First-principles data

Task: estimate the r2SCAN result for Al3CuRh2 (#65).
Answer: wavelength of the dip in R(λ) 430 nm and R_min at the reflectivity dip 35 %